Relaxed structures from a DFT study of Ti substituting for Si at the (103)[010] symmetric tilt grain boundary in C11b MoSi2

They can include metastable forms and reference structures, such as a clean host or a free molecule. Learned potentials proposed many of the starting structures, and made any amorphous part.

A periodic cell (Mo60Si119Ti), relaxed in r2SCAN with the first 15 atoms held:
180
Lattice="8.0044 6.1925 0 -8.0044 6.1925 0 0 0 24.2458" pbc="T T T"
Si -2.401 2.335 0
Si 0.8 2.334 0
Mo -4.002 4.344 0
Mo -0.8 4.344 0
Mo 2.401 4.343 0
Mo 5.603 4.344 0
Si -5.603 6.363 0
Si -2.401 6.364 0
Si 0.8 6.364 0
Si 4.002 6.364 0
Si 7.204 6.364 0
Si -4.002 8.527 0
Si -0.8 8.527 0
Si 2.401 8.527 0
Mo 0.8 10.536 0
Mo -0.792 1.863 2.02
Si -2.397 3.918 2.018
Si 0.804 3.917 2.018
Si 4.006 3.918 2.018
Si -7.199 5.998 2.017
Si -3.997 5.998 2.016
Si -0.796 5.997 2.016
Si 2.406 5.998 2.016
Si 5.608 5.998 2.016
Mo -5.595 8.055 2.019
Mo -2.393 8.055 2.018
Mo 0.809 8.055 2.018
Mo 4.011 8.055 2.019
Si -0.796 10.111 2.017
Si 2.406 10.111 2.018
Si 0.805 1.438 4.027
Si -3.996 3.523 4.049
Si 2.405 3.523 4.049
Mo -5.597 5.581 4.034
Mo -2.395 5.581 4.034
Mo 0.804 5.581 4.034
Mo 4.006 5.582 4.034
Mo 7.209 5.582 4.034
Si -3.998 7.63 4.025
Si -0.796 7.63 4.022
Si 2.407 7.631 4.025
Si 5.608 7.631 4.027
Si -2.397 9.717 4.047
Si 0.807 9.717 4.047
Si -0.795 3.524 4.051
Si -3.993 5.154 6.039
Si -0.796 5.154 6.044
Si 2.402 5.154 6.039
Si 5.607 5.153 6.037
Mo -0.796 9.289 6.045
Si 0.807 11.345 6.037
Si -0.795 1.043 6.072
Mo -2.395 3.099 6.058
Mo 0.804 3.099 6.057
Mo 4.002 3.099 6.051
Si -5.598 7.236 6.071
Si -2.394 7.237 6.068
Si 0.804 7.237 6.068
Si 4.008 7.236 6.071
Mo 2.411 9.291 6.051
Si -0.795 2.668 8.066
Si 2.404 2.672 8.063
Si -5.589 4.76 8.079
Si -2.395 4.759 8.09
Si 0.804 4.759 8.09
Si 3.998 4.76 8.078
Mo -7.199 6.809 8.079
Mo -3.992 6.808 8.073
Mo -0.796 6.82 8.087
Mo 2.401 6.809 8.073
Mo 5.608 6.809 8.079
Si -2.397 8.864 8.052
Si 0.805 8.865 8.052
Si 4.009 8.865 8.064
Si -0.795 10.94 8.065
Mo 5.576 4.337 10.031
Mo 0.839 10.53 10.033
Si -2.393 2.28 10.098
Si 0.802 2.28 10.098
Mo -3.993 4.337 10.106
Mo -0.792 4.338 10.094
Mo 2.407 4.337 10.104
Si -5.577 6.397 10.082
Si -2.392 6.397 10.1
Si 0.8 6.397 10.1
Si 3.985 6.397 10.082
Si 7.208 6.357 10.114
Si -3.994 8.474 10.091
Si -0.796 8.5 10.121
Si 2.402 8.475 10.092
Mo -0.799 1.86 12.123
Si -2.401 3.871 12.123
Si 0.802 3.871 12.123
Si 4.055 3.868 12.122
Si -3.992 6.022 12.123
Si -0.799 6.023 12.123
Si 2.394 6.023 12.123
Si -7.121 6.097 12.123
Si 5.523 6.097 12.122
Mo -2.399 8.046 12.123
Mo 0.8 8.046 12.123
Mo -5.594 8.053 12.123
Mo 3.995 8.053 12.123
Si 2.351 10.06 12.124
Ti -0.8 10.338 12.123
Si -2.401 2.28 14.148
Si 0.794 2.28 14.148
Mo -4.006 4.337 14.142
Mo 2.394 4.337 14.14
Si -2.399 6.397 14.146
Si 0.793 6.397 14.146
Si 7.202 6.357 14.132
Si -0.802 8.5 14.125
Mo -0.806 4.338 14.152
Mo 5.567 4.337 14.213
Si -5.584 6.397 14.165
Si 3.978 6.397 14.164
Si -4.001 8.475 14.153
Si 2.395 8.474 14.154
Mo 0.83 10.53 14.216
Mo 0.797 0.617 16.167
Si -0.804 2.667 16.18
Si 2.396 2.673 16.182
Si -5.596 4.76 16.168
Si -2.403 4.759 16.156
Si 0.797 4.759 16.156
Si 3.99 4.76 16.167
Mo -3.999 6.809 16.173
Mo -0.803 6.82 16.159
Mo 2.393 6.808 16.173
Mo 5.6 6.809 16.167
Si -2.404 8.865 16.194
Si 0.797 8.864 16.194
Si 4.001 8.865 16.182
Si -0.803 10.94 16.18
Si -0.804 1.043 18.174
Mo -2.403 3.099 18.189
Mo 0.796 3.099 18.188
Mo 3.995 3.099 18.195
Si -4.002 5.154 18.207
Si -0.804 5.154 18.202
Si 2.394 5.154 18.207
Si 5.598 5.153 18.208
Si -5.607 7.236 18.175
Si -2.403 7.237 18.178
Si 0.795 7.237 18.178
Si 3.999 7.236 18.175
Mo -0.804 9.289 18.201
Mo 2.403 9.291 18.195
Si 0.798 11.346 18.208
Si 0.796 1.438 20.219
Si -4.005 3.523 20.197
Si -0.804 3.524 20.195
Si 2.396 3.523 20.197
Mo -5.605 5.582 20.212
Mo -2.403 5.581 20.212
Mo 0.796 5.581 20.212
Mo 3.998 5.582 20.212
Mo 7.201 5.582 20.212
Si -4.007 7.631 20.221
Si -0.804 7.63 20.224
Si 2.398 7.63 20.221
Si 5.599 7.631 20.219
Si -2.407 9.717 20.199
Si 0.798 9.717 20.199
Mo -0.809 1.863 22.226
Mo 2.393 1.863 22.227
Si -2.404 3.918 22.228
Si 0.796 3.917 22.228
Si 3.998 3.918 22.229
Si -7.208 5.998 22.229
Si -4.006 5.998 22.23
Si -0.804 5.997 22.23
Si 2.397 5.997 22.23
Si 5.599 5.998 22.23
Mo -2.409 8.055 22.229
Mo 0.793 8.055 22.228
Mo 3.995 8.055 22.227
Si -0.804 10.111 22.229
Si 2.398 10.111 22.229

A periodic cell (Mo60Si119Ti), relaxed in r2SCAN with the first 15 atoms held:
180
Lattice="8.0044 6.1925 0 -8.0044 6.1925 0 0 0 24.2458" pbc="T T T"
Si -2.401 2.335 0
Si 0.8 2.334 0
Mo -4.002 4.344 0
Mo -0.8 4.344 0
Mo 2.401 4.343 0
Mo 5.603 4.344 0
Si -5.603 6.363 0
Si -2.401 6.364 0
Si 0.8 6.364 0
Si 4.002 6.364 0
Si 7.204 6.364 0
Si -4.002 8.527 0
Si -0.8 8.527 0
Si 2.401 8.527 0
Mo 0.8 10.536 0
Mo -0.752 1.858 2.019
Si -2.377 3.914 2.016
Si 0.826 3.914 2.018
Si 4.027 3.914 2.019
Si -7.178 5.994 2.017
Si -3.976 5.995 2.016
Si -0.773 5.994 2.016
Si 2.428 5.994 2.017
Si 5.63 5.994 2.018
Mo -5.555 8.052 2.019
Mo -2.353 8.052 2.019
Mo 0.849 8.052 2.019
Mo 4.051 8.051 2.019
Si -0.776 10.107 2.019
Si 2.426 10.106 2.018
Si 0.827 1.433 4.025
Si -3.973 3.518 4.048
Si -0.771 3.518 4.049
Mo -5.577 5.576 4.032
Mo -2.373 5.574 4.029
Mo 0.831 5.576 4.032
Mo 4.031 5.577 4.037
Si -3.975 7.626 4.025
Si -0.772 7.626 4.025
Si 2.43 7.625 4.025
Si 5.631 7.625 4.027
Mo -0.773 11.769 4.036
Si 2.433 3.518 4.052
Si -2.372 9.711 4.053
Si 0.828 9.711 4.051
Si -3.975 5.144 6.033
Si -0.77 5.144 6.035
Si 2.431 5.146 6.043
Si 5.633 5.146 6.046
Mo 2.429 9.282 6.05
Si 0.829 11.339 6.042
Si -0.769 1.036 6.073
Mo -2.373 3.098 6.064
Mo 0.828 3.09 6.052
Si -5.576 7.233 6.067
Si -2.372 7.232 6.055
Si 0.833 7.232 6.069
Si 4.03 7.228 6.074
Mo -3.973 9.286 6.059
Mo -0.773 9.286 6.059
Mo -3.994 6.803 8.041
Mo -0.751 6.802 8.043
Si -0.767 2.659 8.062
Si 2.427 2.672 8.065
Si -5.583 4.742 8.079
Si -2.376 4.747 8.077
Si 0.835 4.744 8.082
Si 4.031 4.754 8.091
Mo -7.17 6.803 8.084
Mo 2.424 6.798 8.085
Mo 5.631 6.802 8.074
Si -2.371 8.841 8.089
Si 0.832 8.863 8.064
Si 4.025 8.851 8.06
Si -0.774 10.948 8.09
Si -2.379 2.262 10.098
Si 0.836 2.269 10.107
Mo -3.987 4.283 10.073
Mo -0.737 4.291 10.089
Mo 2.446 4.335 10.106
Si -5.533 6.395 10.109
Ti -2.387 6.382 10.11
Si 0.779 6.395 10.112
Si 4.023 6.398 10.103
Si 7.234 6.399 10.101
Si -3.986 8.513 10.125
Si -0.765 8.511 10.12
Si 2.415 8.46 10.104
Mo 0.854 10.529 10.1
Mo -2.345 10.56 10.104
Mo -0.802 1.864 12.125
Mo 2.39 1.864 12.144
Si -2.399 3.904 12.117
Si 0.795 3.873 12.132
Si 3.992 3.884 12.139
Si -7.199 6.034 12.122
Si 2.396 6.036 12.125
Si 5.606 6.035 12.13
Mo 0.81 8.057 12.142
Mo 4.004 8.055 12.125
Si -0.796 10.078 12.135
Si 2.409 10.064 12.121
Si -3.993 6.049 12.16
Si -0.811 6.044 12.166
Mo -2.405 8.086 12.169
Si -2.422 2.29 14.141
Si 0.775 2.292 14.149
Mo -4.037 4.35 14.139
Si 3.978 6.402 14.146
Si 7.178 6.402 14.146
Si 2.38 8.487 14.145
Mo -0.843 4.349 14.154
Mo 2.355 4.348 14.158
Mo 5.554 4.343 14.158
Si -5.636 6.406 14.161
Si -2.424 6.412 14.186
Si 0.783 6.407 14.163
Si -4.038 8.486 14.167
Si -0.813 8.487 14.165
Mo 0.755 10.541 14.153
Mo 0.771 0.626 16.17
Si -0.829 2.682 16.184
Si 2.37 2.684 16.19
Si -5.631 4.769 16.161
Si -2.427 4.768 16.164
Si 0.775 4.769 16.165
Si 3.975 4.769 16.163
Mo -4.034 6.817 16.18
Mo -0.824 6.819 16.182
Mo 2.377 6.821 16.171
Mo 5.576 6.82 16.167
Si -2.43 8.876 16.19
Si 0.776 8.877 16.188
Si 3.977 8.875 16.182
Si -0.827 10.961 16.161
Si -0.83 1.052 18.177
Mo -2.429 3.107 18.189
Mo 0.772 3.107 18.192
Mo 3.974 3.107 18.193
Si -4.031 5.161 18.208
Si -0.829 5.162 18.209
Si 2.373 5.162 18.207
Si 5.574 5.162 18.206
Si -5.634 7.244 18.18
Si -2.43 7.245 18.181
Si 0.774 7.245 18.18
Si 3.975 7.245 18.177
Mo -0.827 9.3 18.193
Mo 2.376 9.299 18.19
Si 0.771 11.354 18.206
Si 0.772 1.445 20.221
Si -4.031 3.53 20.197
Si -0.83 3.53 20.197
Si 2.372 3.53 20.197
Mo -5.632 5.587 20.213
Mo -2.429 5.587 20.213
Mo 0.773 5.587 20.213
Mo 3.975 5.587 20.212
Mo 7.176 5.587 20.212
Si -4.03 7.637 20.222
Si -0.828 7.637 20.222
Si 2.375 7.637 20.221
Si 5.575 7.637 20.221
Si -2.43 9.722 20.197
Si 0.772 9.723 20.197
Mo -0.849 1.866 22.227
Mo 2.352 1.865 22.227
Si -2.426 3.921 22.228
Si 0.776 3.921 22.229
Si 3.978 3.921 22.228
Si -7.23 6.001 22.23
Si -4.029 6.001 22.23
Si -0.826 6.001 22.23
Si 2.376 6.001 22.23
Si 5.577 6.001 22.23
Mo -2.45 8.058 22.227
Mo 0.752 8.058 22.226
Mo 3.954 8.058 22.227
Si -0.825 10.113 22.228
Si 2.377 10.113 22.229

A periodic cell (Mo60Si119Ti), relaxed in r2SCAN with the first 15 atoms held:
180
Lattice="8.0044 6.1925 0 -8.0044 6.1925 0 0 0 24.2458" pbc="T T T"
Si -2.401 2.335 0
Si 0.8 2.334 0
Mo -4.002 4.344 0
Mo -0.8 4.344 0
Mo 2.401 4.343 0
Mo 5.603 4.344 0
Si -5.603 6.363 0
Si -2.401 6.364 0
Si 0.8 6.364 0
Si 4.002 6.364 0
Si 7.204 6.364 0
Si -4.002 8.527 0
Si -0.8 8.527 0
Si 2.401 8.527 0
Mo 0.8 10.536 0
Mo -0.786 1.861 2.019
Si -2.394 3.916 2.017
Si 0.807 3.917 2.018
Si 4.009 3.918 2.018
Si -7.196 5.996 2.017
Si -3.994 5.997 2.015
Si -0.792 5.996 2.017
Si 2.41 5.997 2.018
Si 5.611 5.997 2.018
Mo -5.589 8.054 2.018
Mo -2.386 8.054 2.018
Mo 0.815 8.053 2.019
Mo 4.017 8.054 2.02
Si -0.793 10.109 2.018
Si 2.409 10.109 2.017
Si 0.808 1.436 4.025
Si -0.794 3.522 4.048
Si 2.412 3.524 4.048
Mo -5.596 5.578 4.032
Mo -2.392 5.578 4.032
Mo 0.809 5.578 4.036
Mo 4.01 5.583 4.037
Mo 7.212 5.578 4.036
Si -3.994 7.629 4.024
Si -0.792 7.629 4.025
Si 2.41 7.629 4.028
Si 5.611 7.629 4.028
Si -2.394 9.717 4.048
Si 0.811 9.715 4.048
Si -3.993 3.522 4.05
Mo 4.01 3.101 6.043
Si -3.994 5.146 6.039
Si -0.792 5.151 6.041
Si 2.413 5.155 6.047
Si 5.608 5.155 6.047
Si 0.809 11.343 6.041
Si -0.796 1.04 6.073
Mo -2.392 3.095 6.056
Mo 0.809 3.097 6.058
Si -5.595 7.228 6.063
Si -2.392 7.228 6.062
Si 0.813 7.233 6.073
Si 4.011 7.235 6.075
Mo -0.794 9.29 6.059
Mo 2.408 9.287 6.056
Si 2.377 2.675 8.028
Si -2.362 8.868 8.029
Si -0.794 2.671 8.07
Si -2.388 4.75 8.087
Si 4.01 4.738 8.114
Si -5.6 4.75 8.088
Si 0.805 4.766 8.086
Mo -7.208 6.805 8.072
Mo -3.994 6.789 8.065
Mo -0.781 6.807 8.072
Mo 2.413 6.809 8.084
Mo 5.608 6.807 8.085
Si 0.81 8.864 8.07
Si 4.011 8.864 8.068
Si -0.789 10.959 8.087
Si -2.393 2.282 10.107
Si 0.839 2.279 10.107
Mo -3.988 4.32 10.106
Mo -0.791 4.338 10.093
Mo 2.378 4.396 10.124
Mo 5.648 4.394 10.128
Si -5.604 6.373 10.106
Si -2.386 6.374 10.105
Si 0.802 6.409 10.106
Si 4.009 6.423 10.107
Si 7.217 6.41 10.107
Ti -3.996 8.522 10.058
Si -0.825 8.472 10.108
Si 2.408 8.475 10.107
Mo 0.818 10.531 10.095
Mo -0.797 1.865 12.126
Si -2.404 3.872 12.127
Si 0.783 3.876 12.135
Si -7.204 6.029 12.129
Si -4.001 6.049 12.111
Si -0.799 6.029 12.128
Si 2.399 6.044 12.136
Si 5.607 6.043 12.138
Mo 0.798 8.057 12.125
Mo 4.003 8.058 12.133
Si -0.782 10.069 12.138
Si 2.405 10.065 12.127
Mo 2.384 1.858 12.163
Si 4.002 3.857 12.162
Mo -2.384 8.051 12.163
Si -2.405 2.286 14.149
Mo -0.809 4.339 14.147
Si 0.797 6.395 14.147
Si 7.196 6.395 14.148
Si 2.393 8.479 14.149
Mo 0.787 10.531 14.149
Si 0.794 2.282 14.155
Mo -4.014 4.339 14.158
Mo 2.4 4.338 14.159
Mo 5.587 4.338 14.162
Si -5.603 6.39 14.154
Si -2.414 6.39 14.154
Si 3.997 6.399 14.151
Si -4.007 8.474 14.181
Si -0.805 8.475 14.156
Mo 0.793 0.62 16.17
Si -0.808 2.676 16.185
Si 2.394 2.677 16.19
Si -5.609 4.762 16.163
Si -2.409 4.762 16.162
Si 0.792 4.762 16.161
Si 3.996 4.76 16.163
Mo -4.009 6.809 16.18
Mo -0.806 6.811 16.17
Mo 2.393 6.811 16.168
Mo 5.597 6.812 16.168
Si -2.408 8.869 16.191
Si 0.794 8.869 16.185
Si 3.995 8.869 16.182
Si -0.805 10.954 16.162
Si -0.808 1.046 18.176
Mo -2.408 3.1 18.19
Mo 0.793 3.101 18.191
Mo 3.995 3.102 18.194
Si -4.01 5.155 18.207
Si -0.808 5.156 18.206
Si 2.394 5.156 18.205
Si 5.596 5.156 18.206
Si -5.611 7.239 18.178
Si -2.408 7.239 18.178
Si 0.793 7.239 18.176
Si 3.995 7.239 18.174
Mo -0.806 9.294 18.192
Mo 2.394 9.293 18.191
Si 0.793 11.348 18.206
Si 0.793 1.441 20.221
Si -4.01 3.526 20.196
Si -0.809 3.526 20.197
Si 2.393 3.526 20.197
Mo -5.611 5.583 20.212
Mo -2.408 5.583 20.212
Mo 0.793 5.583 20.211
Mo 3.995 5.584 20.211
Mo 7.197 5.583 20.211
Si -4.01 7.633 20.221
Si -0.808 7.633 20.221
Si 2.394 7.633 20.22
Si 5.595 7.633 20.22
Si -2.409 9.718 20.197
Si 0.793 9.718 20.197
Mo -0.815 1.864 22.227
Mo 2.387 1.864 22.227
Si -2.408 3.919 22.228
Si 0.794 3.919 22.228
Si 3.995 3.919 22.228
Si -7.212 5.999 22.23
Si -4.01 5.999 22.23
Si -0.808 5.999 22.23
Si 2.394 5.999 22.229
Si 5.596 5.999 22.229
Mo -2.416 8.056 22.227
Mo 0.786 8.056 22.227
Mo 3.988 8.056 22.227
Si -0.807 10.112 22.228
Si 2.394 10.111 22.228

A periodic cell (Mo60Si119Ti), relaxed in r2SCAN with the first 15 atoms held:
180
Lattice="8.0044 6.1925 0 -8.0044 6.1925 0 0 0 24.2458" pbc="T T T"
Si -2.401 2.335 0
Si 0.8 2.334 0
Mo -4.002 4.344 0
Mo -0.8 4.344 0
Mo 2.401 4.343 0
Mo 5.603 4.344 0
Si -5.603 6.363 0
Si -2.401 6.364 0
Si 0.8 6.364 0
Si 4.002 6.364 0
Si 7.204 6.364 0
Si -4.002 8.527 0
Si -0.8 8.527 0
Si 2.401 8.527 0
Mo 0.8 10.536 0
Mo -0.753 1.862 2.018
Si -2.377 3.918 2.018
Si 0.825 3.917 2.018
Si 4.027 3.918 2.017
Si -7.177 5.998 2.016
Si -3.975 5.998 2.016
Si -0.774 5.998 2.016
Si 2.427 5.998 2.016
Si 5.63 5.998 2.016
Mo -5.556 8.054 2.017
Mo -2.353 8.055 2.018
Mo 0.848 8.054 2.018
Mo 4.05 8.055 2.018
Si -0.776 10.11 2.017
Si 2.426 10.11 2.018
Si 0.829 1.439 4.024
Si -3.972 3.525 4.049
Si -0.771 3.525 4.049
Si 2.432 3.523 4.048
Mo -5.574 5.581 4.034
Mo -2.372 5.583 4.033
Mo 0.829 5.581 4.034
Mo 4.03 5.582 4.032
Si -3.974 7.631 4.024
Si -0.773 7.631 4.024
Si 2.429 7.632 4.024
Si 5.631 7.632 4.024
Si -2.372 9.717 4.048
Si 0.829 9.716 4.048
Mo -0.77 11.774 4.032
Si -3.972 5.153 6.041
Si -0.77 5.153 6.042
Si 2.431 5.154 6.037
Si 5.633 5.153 6.036
Si 0.832 11.346 6.037
Si -0.769 1.047 6.063
Mo -2.372 3.103 6.052
Mo 0.831 3.097 6.054
Si -5.57 7.237 6.066
Si -2.371 7.235 6.071
Si 0.828 7.237 6.066
Si 4.033 7.239 6.063
Mo -3.975 9.29 6.051
Mo -0.77 9.29 6.052
Mo 2.429 9.289 6.053
Si -0.774 2.678 8.061
Si 2.432 2.674 8.061
Si -5.573 4.756 8.085
Si -2.372 4.758 8.086
Si 0.829 4.757 8.086
Si 4.03 4.752 8.075
Mo -7.175 6.809 8.078
Mo -3.973 6.806 8.076
Mo -0.77 6.807 8.076
Mo 2.432 6.809 8.078
Mo 5.634 6.816 8.05
Si -2.372 8.861 8.058
Si 0.829 8.866 8.06
Si 4.037 8.87 8.061
Si -0.768 10.949 8.073
Si 4.013 6.403 10.044
Si -2.374 2.267 10.113
Si 0.836 2.288 10.09
Mo -3.952 4.335 10.091
Mo -0.755 4.338 10.093
Mo 2.445 4.327 10.093
Si -5.578 6.389 10.104
Si -2.376 6.388 10.1
Si 0.829 6.389 10.105
Si 7.248 6.401 10.056
Si -3.979 8.467 10.099
Si -0.772 8.465 10.098
Si 2.418 8.48 10.089
Mo -2.354 10.534 10.065
Mo 0.851 10.518 10.091
Mo -0.768 1.908 12.124
Si -2.401 3.894 12.123
Si 0.798 3.867 12.123
Si 3.999 3.855 12.131
Si -7.233 6.019 12.121
Si -4.003 6.017 12.122
Si -0.799 6.017 12.124
Si 2.432 6.019 12.125
Ti 5.604 6.022 12.123
Mo -5.598 8.047 12.122
Mo -2.401 8.028 12.123
Mo 0.796 8.047 12.123
Mo 3.971 8.101 12.122
Si -0.797 10.047 12.115
Si 2.404 10.059 12.123
Si -2.429 2.267 14.133
Si -5.631 6.389 14.141
Si -2.427 6.388 14.146
Si 0.776 6.389 14.142
Si -4.03 8.466 14.147
Si -0.823 8.467 14.147
Si 0.785 2.288 14.157
Mo -4.047 4.338 14.153
Mo -0.85 4.335 14.155
Mo 2.351 4.326 14.154
Mo 5.557 4.342 14.181
Si 3.959 6.401 14.19
Si 7.194 6.404 14.201
Si 2.367 8.481 14.155
Mo 0.757 10.519 14.153
Mo 0.77 0.617 16.168
Si -0.835 2.678 16.185
Si 2.373 2.673 16.186
Si -5.631 4.757 16.16
Si -2.43 4.758 16.16
Si 0.771 4.757 16.16
Si 3.971 4.756 16.173
Mo -4.033 6.807 16.17
Mo -0.829 6.806 16.17
Mo 2.373 6.809 16.168
Mo 5.572 6.816 16.196
Si -2.431 8.861 16.188
Si 0.77 8.867 16.185
Si 3.976 8.87 16.185
Si -0.828 10.945 16.171
Si -0.831 1.047 18.183
Mo -2.43 3.103 18.194
Mo 0.773 3.097 18.192
Mo 3.972 3.098 18.194
Si -4.032 5.154 18.204
Si -0.831 5.154 18.204
Si 2.37 5.154 18.209
Si 5.573 5.154 18.21
Si -5.63 7.237 18.18
Si -2.431 7.236 18.175
Si 0.768 7.237 18.179
Si 3.971 7.24 18.183
Mo -0.827 9.291 18.195
Mo 2.372 9.29 18.192
Si 0.771 11.347 18.208
Si 0.773 1.44 20.222
Si -4.032 3.525 20.197
Si -0.83 3.525 20.197
Si 2.373 3.523 20.198
Mo -5.632 5.581 20.212
Mo -2.43 5.584 20.212
Mo 0.771 5.581 20.212
Mo 3.972 5.582 20.214
Mo 7.176 5.582 20.214
Si -4.03 7.632 20.222
Si -0.829 7.632 20.222
Si 2.372 7.632 20.222
Si 5.575 7.633 20.222
Si -2.431 9.717 20.198
Si 0.77 9.716 20.198
Mo -0.849 1.863 22.227
Mo 2.353 1.862 22.228
Si -2.426 3.918 22.228
Si 0.776 3.918 22.228
Si 3.977 3.918 22.229
Si -7.23 5.998 22.23
Si -4.028 5.998 22.23
Si -0.827 5.998 22.23
Si 2.375 5.998 22.23
Si 5.577 5.998 22.23
Mo -2.45 8.055 22.228
Mo 0.753 8.055 22.228
Mo 3.954 8.055 22.228
Si -0.825 10.111 22.229
Si 2.377 10.11 22.228

A slab (Mo60Si119Ti), relaxed in r2SCAN with the first 15 atoms held:
180
Lattice="8.0044 6.1925 0 -8.0044 6.1925 0 0 0 35.27" pbc="T T F"
Si -2.403 2.334 18.648
Si 0.799 2.334 18.648
Mo -4.004 4.343 18.646
Mo -0.802 4.343 18.646
Mo 2.4 4.343 18.646
Mo 5.601 4.343 18.646
Si -5.604 6.364 18.648
Si -2.403 6.364 18.648
Si 0.799 6.364 18.648
Si 4 6.364 18.648
Si 7.202 6.364 18.648
Si -4.004 8.526 18.648
Si -0.802 8.526 18.648
Si 2.4 8.526 18.648
Mo 0.799 10.535 18.646
Si -6.994 6.102 6.436
Si 5.397 6.101 6.442
Ti -0.798 10.429 6.405
Si -2.345 3.831 6.482
Si 0.751 3.837 6.483
Si 4.208 3.86 6.454
Si -0.8 6.01 6.532
Si 2.201 10.055 6.452
Mo -0.797 1.739 6.582
Si -3.983 6.119 6.601
Si 2.375 6.119 6.601
Mo -2.352 8.033 6.618
Mo 0.752 8.037 6.62
Mo -5.548 8.083 6.62
Mo 3.948 8.079 6.619
Si -2.389 2.253 8.489
Si 0.79 2.255 8.49
Mo -0.8 4.335 8.53
Mo -4.016 4.374 8.484
Mo 2.416 4.373 8.488
Si -5.605 6.43 8.545
Si -2.369 6.414 8.545
Si 0.769 6.415 8.546
Si 4.005 6.428 8.544
Si 7.205 6.364 8.491
Si -3.989 8.484 8.537
Si -0.801 8.507 8.51
Si 2.39 8.485 8.537
Mo 5.593 4.354 8.594
Mo 0.813 10.546 8.593
Si -5.591 4.773 10.54
Si -2.404 4.763 10.532
Si 0.806 4.763 10.532
Si 3.993 4.774 10.541
Mo 0.805 0.635 10.576
Si -0.8 2.68 10.552
Si 2.402 2.689 10.557
Mo -3.993 6.821 10.582
Mo -0.8 6.824 10.584
Mo 2.394 6.822 10.582
Mo 5.6 6.828 10.575
Si -2.394 8.885 10.578
Si 0.794 8.885 10.577
Si 4.003 8.881 10.557
Si -0.8 10.966 10.564
Si -0.8 1.048 12.566
Mo -2.4 3.103 12.582
Mo 0.8 3.103 12.582
Mo 3.998 3.106 12.59
Si -3.999 5.163 12.594
Si -0.8 5.158 12.588
Si 2.399 5.163 12.594
Si 5.602 5.161 12.595
Si -5.602 7.241 12.565
Si -2.4 7.242 12.574
Si 0.801 7.241 12.574
Si 4.002 7.241 12.565
Mo -0.8 9.296 12.604
Mo 2.406 9.299 12.589
Si 0.803 11.354 12.594
Si 0.801 1.442 14.614
Si -4 3.527 14.588
Si -0.8 3.527 14.586
Si 2.401 3.527 14.588
Mo -5.601 5.585 14.612
Mo -2.4 5.583 14.613
Mo 0.8 5.583 14.613
Mo 4.002 5.585 14.612
Mo 7.205 5.586 14.613
Si -4.003 7.635 14.616
Si -0.8 7.634 14.619
Si 2.403 7.635 14.616
Si 5.604 7.634 14.614
Si -2.403 9.72 14.592
Si 0.803 9.72 14.592
Mo -0.799 1.863 16.629
Mo 2.403 1.863 16.629
Si -2.401 3.918 16.625
Si 0.8 3.918 16.625
Si 4.002 3.919 16.626
Si -7.203 5.997 16.627
Si -4.002 5.997 16.627
Si -0.8 5.996 16.628
Si 2.401 5.997 16.627
Si 5.603 5.997 16.627
Mo -2.4 8.055 16.631
Mo 0.803 8.055 16.631
Mo 4.004 8.056 16.629
Si -0.8 10.112 16.626
Si 2.402 10.112 16.626
Mo -0.806 1.863 20.662
Mo 2.396 1.863 20.661
Si -2.405 3.92 20.669
Si 0.797 3.92 20.669
Si 3.999 3.92 20.669
Si -7.208 5.998 20.668
Si -4.006 5.998 20.669
Si -0.804 5.998 20.668
Si 2.398 5.998 20.669
Si 5.6 5.998 20.669
Mo -2.407 8.055 20.662
Mo 0.795 8.055 20.662
Mo 3.997 8.055 20.661
Si -0.804 10.113 20.669
Si 2.398 10.113 20.669
Si 0.797 1.443 22.682
Si -4.006 3.525 22.705
Si -0.804 3.525 22.705
Si 2.398 3.525 22.705
Mo -5.607 5.585 22.684
Mo -2.405 5.585 22.684
Mo 0.797 5.585 22.684
Mo 3.999 5.585 22.684
Mo 7.2 5.585 22.684
Si -4.006 7.635 22.682
Si -0.804 7.635 22.682
Si 2.397 7.635 22.682
Si 5.599 7.635 22.682
Si -2.405 9.718 22.705
Si 0.797 9.718 22.705
Si -0.804 1.055 24.732
Mo -2.405 3.111 24.691
Mo 0.797 3.111 24.691
Mo 3.998 3.111 24.691
Si -4.006 5.169 24.706
Si -0.804 5.169 24.706
Si 2.398 5.169 24.706
Si 5.599 5.169 24.706
Si -5.607 7.248 24.732
Si -2.405 7.248 24.732
Si 0.797 7.248 24.732
Si 3.999 7.248 24.732
Mo -0.804 9.303 24.691
Mo 2.398 9.303 24.691
Si 0.797 11.362 24.706
Mo 0.796 0.643 26.742
Si -0.803 2.7 26.732
Si 2.398 2.7 26.732
Mo -4.007 6.835 26.742
Mo -0.805 6.835 26.742
Mo 2.397 6.835 26.742
Mo 5.599 6.835 26.742
Si -2.404 8.893 26.732
Si 0.797 8.893 26.732
Si 3.999 8.893 26.732
Si -5.605 4.751 26.758
Si -2.404 4.751 26.758
Si 0.798 4.751 26.758
Si 4 4.75 26.758
Si -0.803 10.943 26.758
Si -2.405 2.355 28.694
Si 0.797 2.355 28.694
Mo -4.002 4.315 28.659
Mo -0.8 4.315 28.659
Mo 2.401 4.315 28.659
Si -4.006 8.548 28.694
Si -0.804 8.548 28.694
Si 2.398 8.548 28.694
Mo -2.401 10.508 28.659
Mo 0.801 10.507 28.659
Si -5.606 6.347 28.776
Si -2.404 6.347 28.776
Si 0.798 6.347 28.776
Si 3.999 6.347 28.776
Si 7.201 6.347 28.776
